Simulation summary

formula	system	functional	remark	result
amorphous InGaZnO4 (cooled at 270 K/ps)	Zn atom (with a share of the trapped electrons; neighbours O at 2.00, 2.01, 2.14 and 2.15 Å; nearest metal In at 2.72 Å; 5.16 Å from the defect) at an O vacancy holding one H (charge -1; as H on metal; the missing O was bonded to 2 In and 2 Ga; nearest metals Ga at 2.1 Å, In at 2.4 Å, Ga at 2.4 Å, In at 2.8 Å and In at 3.2 Å)	r2SCAN ΔSCF	not checked against measurements; a learned potential made the glass; it may ionize in a larger cell; metals trap two of the electrons, and in HSE06 such forms are almost never as stable as charge +1; includes a lasting rearrangement of the glass; without the cell's charged background, about 0.2 eV higher per unit of positive charge	Zn 2p core-level binding energy shift relative to the Zn average in the defect-free film -0.31 eV
amorphous In-Ga-Zn-O (In:Ga:Zn = 4:2:3)	Zn atom (neighbours O at 2.00, 2.02, 2.03 and 2.47 Å; H at 1.66 Å; nearest metal Zn at 3.00 Å; 1.66 Å from the defect) at interstitial H (charge -1; as H on metal; nearest metals Zn at 1.7 Å, In at 2.0 Å, Zn at 2.4 Å, Ga at 3.2 Å and In at 3.2 Å)	r2SCAN ΔSCF	not checked against measurements; a learned potential made the glass; usually not the lowest form at this charge; without the cell's charged background, about 0.2 eV higher per unit of positive charge	Zn 2p core-level binding energy shift relative to the Zn average in the defect-free film -0.18 eV
non-crystalline Ga-Zn oxide of metal composition Ga:Zn = 5:1	Zn atom (neighbours O at 1.91, 1.94, 1.98 and 2.04 Å; nearest metal Ga at 3.11 Å), no defects, quench #1	HSE06 ΔSCF on r2SCAN geometries	not checked against measurements; a learned potential made the glass	Zn 2p core-level binding energy shift relative to the Zn average in the defect-free film -0.24 eV
amorphous In-Ga-Zn oxide (In:Ga:Zn = 1:2:1)	Zn atom (with a share of the trapped electrons; neighbours O at 1.95, 1.99 and 2.07 Å; nearest metal In at 2.67 Å; 1.75 Å from the defect) at an O vacancy holding one H (charge -1; as H on metal; the missing O was bonded to 3 Ga; nearest metals In at 1.6 Å, Zn at 1.7 Å, In at 2.6 Å, Ga at 2.7 Å and Zn at 3.9 Å)	r2SCAN ΔSCF	not checked against measurements; a learned potential made the glass; metals trap two of the electrons, and in HSE06 such forms are almost never as stable as charge +1; without the cell's charged background, about 0.2 eV higher per unit of positive charge	Zn 2p core-level binding energy shift relative to the Zn average in the defect-free film -0.03 eV
non-crystalline Ga-Zn oxide of metal composition Ga:Zn = 1:5	Zn atom (with a share of the trapped electrons; neighbours O at 1.92, 2.01 and 2.16 Å; nearest metal Ga at 2.39 Å; 2.51 Å from the defect) at interstitial H (charge -1; as a hydroxyl; nearest metals Ga at 2.4 Å, Zn at 2.5 Å, Zn at 2.5 Å, Zn at 2.6 Å and Zn at 3.0 Å)	LAK ΔSCF on r2SCAN geometries	not checked against measurements; a learned potential made the glass; it may ionize in a larger cell; metals trap two of the electrons, and in HSE06 such forms are almost never as stable as charge +1; includes a lasting rearrangement of the glass; without the cell's charged background, about 0.2 eV higher per unit of positive charge	Zn 2p core-level binding energy shift relative to the Zn average in the defect-free film -0.24 eV
non-crystalline In-Zn oxide of metal composition In:Zn = 1:5	Zn atom (neighbours O at 1.97, 1.97, 1.99 and 2.02 Å; nearest metal Zn at 2.89 Å; 3.48 Å from the defect) at an O vacancy (charge +2; the missing O was bonded to 4 Zn; nearest metals Zn at 1.9 Å, Zn at 2.0 Å, Zn at 2.1 Å, Zn at 2.5 Å and Zn at 2.9 Å)	HSE06 ΔSCF on r2SCAN geometries	not checked against measurements; a learned potential made the glass; without the cell's charged background, about 0.2 eV higher per unit of positive charge	Zn 2p core-level binding energy shift relative to the Zn average in the defect-free film -0.07 eV
non-crystalline In-Zn oxide of metal composition In:Zn = 1:3	Zn atom (neighbours O at 1.92, 1.94 and 2.09 Å; H at 1.76 Å; nearest metal Zn at 2.95 Å; 1.76 Å from the defect) at an O vacancy holding two H (charge +2; as one H on metal and a hydroxyl; the missing O was bonded to 3 In and 1 Zn; nearest metals Zn at 2.1 Å, In at 2.1 Å, In at 2.2 Å, In at 2.7 Å and Zn at 2.8 Å)	r2SCAN ΔSCF	not checked against measurements; a learned potential made the glass; without the cell's charged background, about 0.2 eV higher per unit of positive charge	Zn 2p core-level binding energy shift relative to the Zn average in the defect-free film 0.25 eV
amorphous In-Ga-Zn-O (In:Ga:Zn = 10:1:1)	metal atom (of those within 4 Å) whose 1s level changes most at interstitial H (charge +1)	HSE06 ΔSCF on r2SCAN geometries	not checked against measurements; a learned potential made the glass; without the cell's charged background, about 0.2 eV higher per unit of positive charge	Zn 2p BE shift vs. the defect-free film's Zn mean (average of 5 Zn sites) 0.33 eV; Zn 2p CLS (min. of 5 Zn sites, site BE minus average Zn BE in the defect-free film) 0.12 eV; ΔBE(Zn 2p) relative to the Zn mean in the defect-free film (max of 5 Zn sites) 0.55 eV
amorphous Ga-Zn oxide (Ga:Zn = 1:2)	Zn atom (neighbours O at 1.92, 1.94, 2.01 and 2.02 Å; nearest metal Zn at 2.74 Å), defect-free, quenched sample 1	r2SCAN ΔSCF	not checked against measurements; a learned potential made the glass	Zn 2p core-level binding energy shift relative to the Zn average in the defect-free film 0.34 eV
zinc oxide ZnO	Zn-site In, charge +1, atom: Zn with 4 O at 1.95 to 2.02 Å, 3.3 Å from the defect	r2SCAN ΔSCF	such values missed their lab check, which had only other elements	Zn 2p core-level shift relative to the perfect crystal 0.50 eV; initial-state component of the zinc 2p XPS chemical shift, referenced to the defect-free host 0.51 eV; final-state term of the Zn 2p CLS (referenced to the defect-free bulk) -0.01 eV
amorphous In-Ga-Zn-O (In:Ga:Zn = 1:3:2)	Zn atom (neighbours O at 1.91, 1.95 and 2.10 Å; H at 1.61 Å; nearest metal Ga at 2.99 Å; 1.61 Å from the defect) at interstitial H (charge -1; as H on metal; nearest metals Zn at 1.6 Å, In at 2.1 Å, Ga at 2.4 Å, Ga at 3.1 Å and Ga at 3.2 Å)	r2SCAN ΔSCF	not checked against measurements; a learned potential made the glass; usually not the lowest form at this charge; includes a lasting rearrangement of the glass; without the cell's charged background, about 0.2 eV higher per unit of positive charge	Zn 2p core-level binding energy shift relative to the Zn average in the defect-free film 0.13 eV
amorphous Al$_{2}$O$_{3}$ film on amorphous In$_{3}$GaZn$_{2}$O$_{8}$	Zn atom (bonded to 4 O at 1.92 to 2.02 Å; 2.5 Å from the defect's centre; 0.4 Å into the amorphous In3GaZn2O8 from the interface) at an O vacancy with added NH (charge +3; spin moment 1 μB; 1.0 Å into the amorphous In3GaZn2O8 from the interface) in a stack	r2SCAN ΔSCF on HSE06 geometries	atoms' shifts narrowly missed their lab check; one small model of the interface; the mean of any spin-split line; includes a wider rearrangement of the stack; atoms move off their sites	Zn 2p chemical shift from the average binding energy in the bulk-like region of the amorphous In$_{3}$GaZn$_{2}$O$_{8}$ in the absence of the defect 1.32 eV
amorphous In-Ga-Zn-O (In:Ga:Zn = 2:1:2)	Zn atom (with a share of the trapped electrons; neighbours O at 1.99, 2.06 and 2.14 Å; nearest metal Zn at 2.50 Å; 1.78 Å from the defect) at an O vacancy (charge 0; the missing O was bonded to 1 In, 1 Ga and 2 Zn; nearest metals Zn at 1.6 Å, Ga at 1.8 Å, Zn at 1.8 Å, In at 2.9 Å and Zn at 3.4 Å)	LAK ΔSCF on r2SCAN geometries	not checked against measurements; a learned potential made the glass	Zn 2p core-level binding energy shift relative to the Zn average in the defect-free film 0.04 eV
amorphous HfO2 on amorphous InGaZn4O7	Zn atom (bonded to 4 O at 1.97 to 2.01 Å; 0.3 Å into the amorphous HfO2 from the interface) in a stack	PBEsol ΔSCF on HSE06 geometries	atoms' shifts narrowly missed their lab check; one small model of the interface; includes this model's interface dipole	Zn 2p chemical shift from the average binding energy in the bulk-like region of the amorphous InGaZn$_{4}$O$_{7}$ -0.14 eV; initial-state (IS) term of the Zn 2p core-level shift (CLS) with the mean line inside the amorphous InGaZn$_{4}$O$_{7}$ taken as zero -0.14 eV; core-hole screening contribution to the Zn 2p shift with respect to the average line in the interior of the amorphous InGaZn$_{4}$O$_{7}$ 0.00 eV
amorphous SiO$_{2}$ film on amorphous InGaZnO$_{4}$	Zn atom (bonded to 5 O at 1.98 to 2.30 Å; 2.7 Å from the defect's centre; 0.2 Å into the amorphous InGaZnO4 from the interface) at an O vacancy with added F (charge +1; 2.1 Å into the amorphous SiO2 from the interface) in a stack	PBEsol ΔSCF on HSE06 geometries	atoms' shifts narrowly missed their lab check; one small model of the interface; includes a wider rearrangement of the stack; atoms move off their sites	Zn 2p binding energy shift with respect to the same atom without the defect 0.51 eV; initial-state contribution to the Zn 2p core-level shift relative to the same atom without the defect 0.44 eV; Zn 2p ΔBE, final-state part (with defect minus without, same atom) 0.07 eV
amorphous In-Ga-Zn-O (In:Ga:Zn = 2:1:1)	Zn atom (neighbours O at 1.94, 1.98 and 1.98 Å; H at 1.61 Å; nearest metal Zn at 2.82 Å; 1.61 Å from the defect) at interstitial H (charge -1; as H on metal; nearest metals Zn at 1.6 Å, Zn at 1.7 Å, In at 2.6 Å, Ga at 2.9 Å and Zn at 3.2 Å)	LAK ΔSCF on r2SCAN geometries	not checked against measurements; a learned potential made the glass; usually not the lowest form at this charge; includes a lasting rearrangement of the glass; without the cell's charged background, about 0.2 eV higher per unit of positive charge	Zn 2p core-level binding energy shift relative to the Zn average in the defect-free film 0.22 eV